crystal, system, functional, remark, result
amorphous oxide with a metal composition of In:Ga:Zn = 5:1:6, "Zn atom (bonded to 4 O; to 5 O without the defect; 2.38 Å from the defect) at an O vacancy holding two H (charge +2; as one H on metal and a hydroxyl; the missing O was bonded to 1 In and 3 Zn; nearest metals Zn at 1.8 Å, In at 2.0 Å, Zn at 2.4 Å, Zn at 2.4 Å and In at 3.6 Å)", r²SCAN, such values missed their lab check; a learned potential made the glass; includes a lasting rearrangement of the glass, ⁶⁷Zn NQCC (C_Q) 26.0 MHz; η_Q 0.86
amorphous oxide with a metal composition of In:Ga:Zn = 2:1:2, "Zn atom (bonded to 4 O at 1.92 to 2.02 Å), pristine structure from quench run 1", HSE06 on r2SCAN geometries, such values missed their lab check; a learned potential made the glass, ⁶⁷Zn NQCC (C_Q) 22.1 MHz